Calculated properties

C_Si at the CoSi₂(110)/Si(110) interface, 1.59·10¹⁴ at./cm²; r²SCAN (remark: another sort of site lies lower; the contact is strongly strained; a lone dopant may differ; an idealized interface; this method failed its lab check); segregation energy from bulk Si: -0.21 eV; E(solute at interface) − E(solute in bulk CoSi₂): -2.18 eV; energy to move the dopant from the silicon interior to the CoSi₂ interior: 1.97 eV